Hf2TiWSi8 [C222], applied [001]–[100] shear of +2.25%
functional: PET-OMAD-S (machine-learned potential)
strain energy E_s: 2.232 meV atom⁻¹
shear stress component: 2.207 GPa

CdI2-type PdTe2, +1.6% biaxial (0001) strain at constant perpendicular cell length
functional: MACE-MPA-0 (machine-learned potential)
strain energy E_s: 5.105 meV atom⁻¹
⟨σ_∥⟩ (tension positive): 1.961 GPa

ordered Hf0.5Zr1.5Au3In3 [I-42m], (001) plane strained biaxially by -2.4%
functional: DFT (r2SCAN)
remark: doubtful
strain energy E_s: 12.35 meV atom⁻¹

MgSiN2 [R3m], (0001) plane strained biaxially by +1.5%
functional: DFT (PBE)
strain energy E_s: 5.501 meV atom⁻¹
⟨σ_∥⟩ (tension positive): 5.300 GPa

InAlP2 [P-4m2], +1% biaxial strain in the (001) plane
functional: GFN1-xTB (tight binding)
strain energy E_s: 1.237 meV atom⁻¹
⟨σ_∥⟩ (tension positive): 0.824 GPa

MnCo [P4/mmm], (110) plane strained biaxially by -2%
functional: WC
remark: doubtful: it includes the strain energy of another functional's geometry
strain energy E_s: 14.84 meV atom⁻¹

BN [F-43m], (111) plane strained biaxially by -1.5%
functional: DFT (r2SCAN)
strain energy E_s: 9.713 meV atom⁻¹
⟨σ_∥⟩ (tension positive): -17.41 GPa

TiSi3O8 [R3m], applied [0001]–[1-100] shear of +2.25%
functional: MACE-MPA-0 (machine-learned potential)
strain energy E_s: -3.604 meV atom⁻¹
shear stress component: 0.800 GPa

PbSn4S5 [I4/mmm], uniaxial strain ∥ [001]: -2%
functional: MACE-MPA-0 (machine-learned potential)
strain energy E_s: 3.681 meV atom⁻¹
longitudinal stress in uniaxial tension (+) or compression (−): -2.379 GPa

BiCl3 [Pm-3m], (001) plane strained biaxially by +1%
functional: PET-MAD-S 1.6 (machine-learned potential)
strain energy E_s: 2.287 meV atom⁻¹
⟨σ_∥⟩ (tension positive): 0.904 GPa

ordered Mg0.5Cd0.5S [P3m1], uniaxial strain ∥ [11-20]: -1%
functional: DFT (PBEsol)
strain energy E_s: 0.407 meV atom⁻¹
longitudinal stress in uniaxial tension (+) or compression (−): -0.498 GPa

TaMoTe4, freestanding sheet, under an in-plane biaxial strain of +2%
functional: PET-MAD-S 1.6 (machine-learned potential)
strain energy E_s: 8.197 meV atom⁻¹
mean in-plane stress (σ_xx + σ_yy)/2 (negative in compression): 1.691 N/m

Rb2PtF6 [P-3m1], applied [11-20]–[1-100] shear of +0.75%
functional: DFT (PBE)
strain energy E_s: 0.040 meV atom⁻¹
shear stress component: 0.096 GPa

ordered W0.5Mo0.5Se2 [P-6m2], (0001) plane strained biaxially by +3.6%
functional: DFT (LDA)
strain energy E_s: 34.35 meV atom⁻¹
⟨σ_∥⟩ (tension positive): 7.665 GPa

Bi2Te3 [R-3m], +2% biaxial (0001) strain at constant perpendicular cell length
functional: PBE+D3(BJ)
strain energy E_s: 7.434 meV atom⁻¹
⟨σ_∥⟩ (tension positive): 1.699 GPa

Ta2O5 [Cmmm], -2% biaxial strain in the (100) plane
functional: PET-OMAD-S (machine-learned potential)
strain energy E_s: 16.95 meV atom⁻¹
⟨σ_∥⟩ (tension positive): -9.892 GPa